{"formula": "bare RuAl(110) surface", "case": "ordered monolayer of the sulfonic acid C6H6O3S (R-SO3H → RSO3* + ½ H2, R = phenyl), 3.19 molecules per nm², 2 per cell", "xc": "rev-vdW-DF2", "remark": "r2SCAN+rVV10's magnetism here may be an artefact; a ring has leant over, and binds through its carbons", "average number of bonds to the surface [per molecule]": 6.5, "average distance from the adsorbate's O to the surface Al atoms it is bonded to [angstrom]": 1.99, "average distance from the adsorbate's C to the surface Ru atoms it is bonded to [angstrom]": 2.28, "average distance from the adsorbate's O to the surface Ru atoms it is bonded to [angstrom]": 2.26, "average distance from the adsorbate's C to the surface Al atoms it is bonded to [angstrom]": 2.40}
{"formula": "Si", "case": "Bi_Si-Si_i associate, charge 0, spin 1/2, about Cs symmetry, nucleus: Bi with 5 Si at 2.53 to 3.06 Å, part of the defect and with the most spin", "xc": "PBEsol on HSE06 geometries", "net spin within the atom's Voronoi cell [electrons]": 0.297}
{"formula": "amorphous phase of In-Ga-Zn-O with 2:1:1 cation stoichiometry", "case": "H atom (neighbours Zn at 1.84 Å (which has 4 O), Ga at 1.86 Å (4 O), In at 1.97 Å (5 O); nearest O at 2.46 and 2.58 Å) at an O vacancy holding one H (charge +1; as H on metal; the missing O was bonded to 1 In, 2 Ga and 1 Zn; nearest metals Ga at 1.8 Å, Zn at 1.8 Å, In at 2.2 Å, Ga at 2.9 Å and In at 3.7 Å)", "xc": "LAK on r²SCAN geometries", "remark": "such values missed their lab check, which had only other elements; a learned potential made the glass", "²H C_Q [MHz]": -0.035, "asymmetry parameter of the nuclear quadrupole interaction": 0.64}
{"formula": "amorphous Ga-Zn oxide (Ga:Zn = 1:2)", "case": "Zn atom (bonded to 4 O; 3.71 Å from the defect) at an O vacancy holding one H (charge -1; as H on metal; the missing O was bonded to 1 Ga and 3 Zn; nearest metals Zn at 1.7 Å, Ga at 1.9 Å, Zn at 1.9 Å, Zn at 2.0 Å and Zn at 3.5 Å)", "xc": "HSE06 on r²SCAN geometries", "remark": "such values missed their lab check; a learned potential made the glass; it may ionize in a larger cell; metals trap two of the electrons, and in HSE06 such forms are almost never as stable as charge +1", "QCC C_Q for Zn-67 [MHz]": 19.7}
{"formula": "am-InGaZnO4", "case": "In atom (neighbours O at 2.12, 2.12, 2.13, 2.14 and 2.22 Å; nearest metal Zn at 3.12 Å; 5.06 Å from the defect) at an O vacancy with one H 4.1 Å away (charge 0; as H on metal; the missing O was bonded to 2 In, 1 Ga and 1 Zn; the metals nearest to the vacant site are In at 1.9 Å, In at 2.1 Å, Zn at 2.2 Å, Ga at 3.3 Å and Ga at 3.4 Å)", "xc": "HSE06 on r²SCAN geometries", "remark": "a learned potential made the glass; it may ionize in a larger cell; this form is never the stable one in HSE06", "s-orbital spin population in the atom's PAW sphere [electrons]": 0.003, "α minus β p-electron population in the atom's PAW sphere [electrons]": 0.000, "l = 2 spin population in the atom's PAW augmentation sphere [electrons]": 0.000}
{"formula": "monoclinic ZrO2(-111) hydroxylated with 4.5 bridging OH/nm²", "case": "recoil ejection of Zr from the surface, kick along the outward normal to the Zr atom, which has 6 Zr-O bonds to the surface and lies 2.05 Å below the highest atom, 1.33 nm² cell at 0 K, one trajectory after a recoil of 23.0 eV, the departing fragment being the kicked atoms with any ligands that hung on them, less any that have broken away", "xc": "r²SCAN molecular dynamics", "remark": "may be off, as the trajectory didn't conserve energy well", "peak retarding force on the leaving fragment [eV/Å]": 10.37, "vertical rise of the escaping fragment at the force maximum [angstrom]": 2.16}
{"formula": "HfSiO4", "sg": "I41/amd", "case": "N on O's site next to Ti on Hf's site, charge 0, spin 1/2, about Cs symmetry, nucleus: Hf with 7 O at 2.10 to 2.28 Å and 1 N at 2.31 Å, 2.31 Å from the atom with the most spin", "xc": "PBEsol on HSE06 geometries", "remark": "the isotropic part lacks core polarization", "A_iso(¹⁷⁷Hf) [MHz]": -14.1, "dipolar ¹⁷⁷Hf hyperfine coupling constant T (A∥ = a_iso + 2T) [MHz]": -0.47}
{"formula": "4H-SiC", "sg": "P63mc", "case": "Cl on C's site next to vanadium (V, which isn't a vacancy) on Si's site, on the quasi-cubic site of C and the quasi-cubic site of Si, net spin 1 μB at charge +3 and 2 μB at charge +2", "xc": "r²SCAN", "remark": "such energies were too low in their lab check", "vertical optical emission energy, conduction band to defect, charge +3 before capture [eV]": 1.76, "E_opt (vertical), hole photoionization to the valence band from charge +3 [eV]": 0.85}
{"formula": "Al7BN8", "sg": "Cm", "case": "Ag_i, an ordered alloy", "xc": "r²SCAN with HSE06 band edges", "remark": "a lower state may be missing; such peaks were too low in GaN", "free-to-bound emission peak (radiative hole capture, initial q = 0) [eV]": 2.03}
{"formula": "(Al, Mo) co-doped rutile TiO2 with 2 Al and 1 Mo on Ti sites in 16 formula units", "case": "lowest arrangement found, stress-free, space group Cm", "xc": "r²SCAN+rVV10", "remark": "not checked against measurements", "average Ti bond length [angstrom]": 1.945, "min. Ti bond length [angstrom]": 1.811, "effective number of nearest neighbors around Ti": 5.8, "maximum displacement of titanium atoms from their ideal sites [angstrom]": 0.22, "average Al bond length [angstrom]": 1.914, "min. Al bond length [angstrom]": 1.889}
{"formula": "hexagonal BN", "case": "B_N-Mg_B associate, at the measured lattice, charge 0, spin 1/2, about C1 symmetry, nucleus: B with 2 B at 1.60 to 1.61 Å, part of the defect and with the most spin", "xc": "HSE", "remark": "in a test radical the isotropic part was over 25% off the all-electron value", "a_iso(¹¹B) [MHz]": 151, "b(¹¹B) (A∥ = a + 2b) [MHz]": 32.1}
{"formula": "gaseous Ru(vtms)(CO)3⁺", "case": "doublet, cation of: tricarbonyl(vinyltrimethylsilane)ruthenium", "xc": "ωB97X-D3(BJ)", "Hirshfeld partial charge on ruthenium [e]": 0.35, "Hirshfeld charge on the vinyltrimethylsilane ligand [e]": 0.31, "lowest carbonyl ligand Hirshfeld charge q(CO) [e]": 0.09, "max. signed Hirshfeld charge on one CO ligand [e]": 0.13, "Hirshfeld spin on Ru": 0.91, "Hirshfeld spin population on the vinyltrimethylsilane ligand": 0.07}
{"formula": "Zr in place of one Si atom in the top plane of the Si-terminated tetragonal WSi2(112) surface", "xc": "BEEF-vdW on rescaled rev-vdW-DF2 geometries", "remark": "the same calculation in rev-vdW-DF2 missed its lab check on pure metals", "substitution energy E_sub (Zr on the Si site, elemental solid reference states) [eV]": -0.37, "solute segregation energy (zero at the corresponding site 4.4 Å deep, negative where this site is more stable) [eV]": -1.83}
{"formula": "surface reaction CH3CH2I(ads) → CH3CHI(ads) + H(ads) on Cp-covered Ir(111) (1.9 Cp nm⁻²)", "case": "1.61 nm² cell", "xc": "optB88-vdW//rev-vdW-DF2", "remark": "not checked against measurements; the layer has a lower arrangement that the search missed", "reaction energy relative to isolated adsorbed species, without coadsorbate interactions [eV]": -0.09}
{"formula": "single Ru adatom at a square-microfacet (A-type) step on Ru(0001) with Mn occupying every third site along its edge", "xc": "r²SCAN+rVV10", "remark": "this method missed its lab check on barriers; the added element's arrangement is assumed", "upper-terrace surface diffusion activation energy, hop mechanism [eV]": 0.606, "diffusion barrier for hopping along the lower step edge [eV]": 1.260, "E_hop for descent over the step (from the upper edge) [eV]": 0.890, "Ehrlich–Schwoebel barrier for hopping (step-descent saddle energy minus terrace saddle energy) [eV]": 0.572}
{"formula": "t-phase Hf0.5Zr0.5O2 (space group P42/nmc) with 6.25 cation% Zn and 6.25 cation% W", "case": "stress-free, one quasi-random Hf14Zr14Zn2W2O64 cell", "xc": "r²SCAN", "remark": "the same calculation in r2SCAN+rVV10 missed its lab check; the tetragonal cell has distorted in this method", "energy above the polar orthorhombic phase (Pca2_1) [meV per formula unit]": 19.6}
{"formula": "the reaction HCOOH* → HCO* + OH* on Rh(111) precovered with 1.9 acac per nm²", "case": "1.57 nm² cell, acac: acetylacetonate", "xc": "optB88-vdW//rev-vdW-DF2", "remark": "the same calculation in rev-vdW-DF2 missed its lab check on clean surfaces' barriers; the clean surface's value is doubtful; the clean surface's cell may differ in width", "ETS(covered) − ETS(clean), both relative to the gas phase [eV]": -0.25}
{"formula": "hydroxylated monoclinic HfO2(-111) surface (2.3 terminal OH/nm², 2.3 bridging OH/nm²)", "case": "C atom (in C2H6In; bonded to 3 H and In; one of 2 alike) of the adsorbed product of the step O-H* + InMe3 → O-InMe2* + CH4, coverage 0.76 per nm²", "xc": "r²SCAN+rVV10", "remark": "the product may have lower forms", "length of the C–H bond [angstrom]": 1.09, "length of the C–In bond [angstrom]": 2.15, "vertical distance above the highest heavy atom of the adsorbate-free surface [angstrom]": 2.1}
{"formula": "the gas-phase dissociative electron attachment e⁻ + S(NMe2)2 → S(NMe2) + NMe2⁻", "xc": "B2GP-PLYP-D3(BJ)//ωB97X-D3(BJ)", "remark": "not checked against measurements", "thermochemical threshold at 0 K [eV]": 1.53}
{"formula": "freestanding (001)-oriented ZrO2 thin film 6 cation layers thick, cut from the ferroelectric orthorhombic Pca2_1 phase", "case": "polar axis c, 1×2 cell, with 2 × (OH⁻ added on the positive face and H⁺ added on the negative face), doped with 2 In for Zr and 1 O vacancy per 53 Å² cell, dopants in the outermost cation layer at the polarization's positive face", "xc": "r²SCAN+rVV10", "remark": "not checked against measurements; includes a lasting rearrangement of the host; sensitive to the arrangement of H; the k-mesh can miss a band edge", "ionization energy (IE) of the surface toward which the polarization points [eV]": 7.39, "ionization potential of the negatively polarized surface [eV]": 5.75, "electron affinity E_vac − EC on the side with positive bound polarization charge [eV]": 4.00, "χ (P⁻ surface) [eV]": 2.37, "calculated bandgap (counting any surface states) [eV]": 3.39}
{"formula": "CH3CH2I* → CH2CH2I* + H* on Pt(111)", "xc": "optB88-vdW//rev-vdW-DF2", "remark": "not checked against measurements", "reaction energy relative to isolated adsorbed species, without coadsorbate interactions [eV]": 0.07}
{"formula": "interstitial H in amorphous Sn-Zn oxide (Sn:Zn = 1:2)", "case": "154-atom sample no. 3", "xc": "HSE", "remark": "a learned potential made the glass; the activation energy is too high, to judge by measurements on In-Ga-Zn oxides", "Em (long-range, from the deepest site), q = +1 [eV]": 1.27}
{"formula": "AlN", "case": "B_Al-S_N associate, charge 0, spin 1/2, about Cs symmetry, nucleus: Al with 4 N at 1.88 to 1.92 Å, 2.49 Å from the atom with the most spin, mean of 2 alike", "xc": "HSE", "remark": "this charge is never the stable one", "²⁷Al quadrupolar coupling constant [MHz]": -1.87, "nuclear quadrupole coupling asymmetry η": 0.57, "net spin within the atom's Voronoi cell [electrons]": 0.064, "s-orbital spin population in the atom's PAW sphere [electrons]": -0.001, "net p-electron spin within the atom's projector augmented-wave sphere [electrons]": 0.009, "d contribution to the site's PAW-sphere spin magnetisation [electrons]": 0.013}
{"formula": "amorphous phase of In-Ga-Zn-O with 3:2:1 cation stoichiometry", "case": "O atom (bonded to 3 In and 1 Ga; 3.53 Å from the defect) at interstitial H (charge -1; as a hydroxyl; nearest metals In at 2.5 Å, In at 2.6 Å, Ga at 2.6 Å, In at 2.6 Å and In at 2.8 Å)", "xc": "r²SCAN", "remark": "not checked against measurements; a learned potential made the glass; it may ionize in a larger cell; metals trap two of the electrons, and in HSE06 such forms are almost never as stable as charge +1; without the cell's charged background, about 0.2 eV higher per unit of positive charge; with the core hole its sign may differ", "O 1s XPS binding energy shift (initial-state approximation) referenced to the mean of all O sites in the defect-free film [eV]": -0.15, "initial-state chemical shift of the O 1s XPS binding energy from the same atom's defect-free value [eV]": -0.15}